First-principles data

We ran PBEsol on TaRhCoZn [I-4m2] and found that its elastic-constant Debye temperature T_D is 369.7 K.